First-principles data

With r2SCAN, we obtain for Rb2Co2NpS4 (rubidium cobalt neptunium sulfide) (C2/m) a charge-current spin polarization Pj of -100 %.

Calculations on EuGdAuTe3 (europium gadolinium gold telluride) (P21/m) with r²SCAN+rVV10 yield a charge-current spin polarization Pj of 90 %.